crystal, symmetry, case, method, remark, average DOS within approximately ±0.4 eV of the Fermi level [states/eV per atom]
PtPd3In4, R3, "neutral Pt vacancy, 32-atom cell", r2SCAN+SOC, doubtful, 0.293